Calculated properties

Formula, Symmetry, Case, Method, Remark, Result, lab value
Br6CdSn, -, nanosheet, PBE+D3(BJ), doubtful, electron effective mass m* 2.41 m₀, -
Si2SrZr, No. 38, "+1% biaxial strain in (001), no Poisson relaxation", DFT-PBEsol, -, average nearest-neighbour interatomic distance 2.681 Å; minimum first-shell coordination distance d_min of Zr 2.823 Å; first-shell Zr bond distance (max.) 2.829 Å, -
ordered PbSi2As1.5P1.5, -, "nanosheet, lattice parameters set to Si4Ge2As3P3 values", DFT (LDA), doubtful, E_vac − E_CBM 4.18 eV, -
Cu3NaO2, No. 166, -, hybrid DFT (HSE06), -, calculated bandgap energy 2.71 eV, -
ordered Ga0.25Al0.75N, No. 156, -, DFT-PBE, -, formation energy from the elements -1.17 eV/atom, -
2H-tungsten diselenide, -, -2.4% uniaxial deformation along [0001], GFN1-xTB (tight binding), -, strain energy per atom 2.987 meV atom⁻¹; uniaxial normal stress (compression negative) -2.289 GPa, -
clausthalite (lead selenide), -, external pressure of 1 GPa, GW (G0W0@PBE), -, calculated bandgap energy 0.54 eV, "PbSe (cubic, Fm-3m) at ambient pressure: band gap = 0.28 eV"
Au2Cu2InBi, I4mm, -, DFT (LDA), -, average DOS within approximately ±0.2 eV of the Fermi level 0.341 states/eV per atom, -
ordered CuAl0.5Ga0.5S2, No. 82, -, DFT-PBE, -, length of lattice vector a 5.353 Å; c 10.59 Å; crystal density 3.852 g/cm³; average nearest-neighbour interatomic distance 2.298 Å; minimum first-shell coordination distance d_min of Ga 2.320 Å; first-shell Ga bond distance (max.) 2.320 Å, -
AlCl12K4Ta, No. 166, biaxially strained by +2.4% in the (10-10) plane, DFT-PBEsol, -, reciprocal of the direction-averaged inverse hole effective mass 2.043 m₀; strain energy per atom 0.162 meV atom⁻¹; average in-plane stress (tensile positive) 0.384 GPa, -
MnCoPt3Ni3, P4mm, -, DFT (r2SCAN), -, average DOS within approximately ±0.2 eV of the Fermi level 0.602 states/eV per atom; spin polarisation of the electronic states near the Fermi level -41.63 %; maximum spin magnetic moment on a single atom 3.785 Bohr magnetons, -
GeO6Si2, No. 21, biaxially strained by +2% in the (010) plane, HSE06@PBE, -, calculated bandgap energy 6.43 eV, -
2H-SnS2, P-3m1, +1% uniaxial strain along [1-100], hybrid DFT (HSE06), -, calculated bandgap energy 1.82 eV, "unstrained SnS2 (P-3m1): band gap = 2.28 eV (single crystal, 300 K, indirect, XPS and IPES)"
FeTlOF3, P21, -, PBE+U, -, total magnetic moment per atom 0.00 Bohr magnetons per atom, -
AgGaSeTe, No. 156, -1.6% uniaxial deformation along [0001], PET-OMat-S (machine-learned potential), -, strain energy per atom 0.984 meV atom⁻¹; uniaxial normal stress (compression negative) -0.796 GPa, -
GaGe2Sb3Se8, No. 21, -, MACE-MPA-0 (machine-learned potential), -, volume per atom 25.5 A^3/atom, -
AlCuO6Ti2, No. 146, "-2.25% biaxial strain in (0001), no Poisson relaxation", DFT (r2SCAN), doubtful, mean electronic dielectric constant ε∞ 8.692; directionally averaged long-wavelength refractive index 2.948, -
ordered Cd0.5Zn0.5Se, No. 156, -, GLLB-SC, -, reciprocal of the direction-averaged inverse hole effective mass 0.301 m₀, -
AgHgNaO2, No. 107, -, MACE-MPA-0 (machine-learned potential), -, formation energy from the elements -0.68 eV/atom, -
rhombohedral perovskite lanthanum aluminate, -, -, DFT-PBE, without LO-TO splitting, highest Γ-point phonon frequency 727 cm-1, -
Ba2LaO6Ru, No. 2, -, LAK, -, total magnetic moment per atom 0.30 Bohr magnetons per atom, -
Bi2GeSb2Te7, No. 164, -, DFT (LDA), -, c44 40.69 GPa, -
GeSi6Sn5, No. 156, biaxially strained by -1% in the (0001) plane, GFN1-xTB (tight binding), -, volume per atom 26.1 A^3/atom, -
B2 cobalt aluminide, No. 221, "+2% biaxial strain in (001), no Poisson relaxation", DFT-PBE, -, average DOS within approximately ±0.2 eV of the Fermi level 0.477 states/eV per atom; average band velocity magnitude at EF 2.694 10⁵ m/s; strain energy per atom 11.32 meV atom⁻¹; average in-plane stress (tensile positive) 7.535 GPa, -
KO6Pb2Sc, No. 38, -, PW91+U, doubtful, average DOS within approximately ±0.2 eV of the Fermi level 0.061 states/eV per atom, -
SiO2, P6222, +1% uniaxial strain along [0001], DFT-PBE, -, strain energy per atom 0.414 meV atom⁻¹; uniaxial normal stress (compression negative) 1.014 GPa, -
Fe2Sb, No. 129, -, SevenNet-0 (machine-learned potential), doubtful: it relaxed to a cell whose proportions differ from the given one's by over 8%, formation energy from the elements -0.05 eV/atom, -
CrSe4V, No. 74, -, MACE-MPA-0 (machine-learned potential), -, isotropic shear modulus μ (Hill approximation) 9.88 GPa; Young's modulus (Voigt–Reuss–Hill average) 27.16 GPa, -
LaO6Sc2Ti, No. 164, -, DFT-PBEsol, -, volume per atom 13.1 A^3/atom, -
Hf2N6Ti3V, No. 8, -, WC, doubtful: it includes the strain energy of another functional's geometry, formation energy from the elements -1.79 eV/atom, -
ordered Ta0.5Nb0.5RuCo, No. 44, -, DFT-PBEsol, -, length of lattice vector a 4.783 Å; cell parameter along the b axis 4.981 Å; c 6.887 Å; crystal density 12.02 g/cm³; average nearest-neighbour interatomic distance 2.546 Å, -
HfPtSe2Te2, No. 10, external pressure of 2 GPa, DFT-PBE, -, average DOS within approximately ±0.2 eV of the Fermi level 0.258 states/eV per atom, -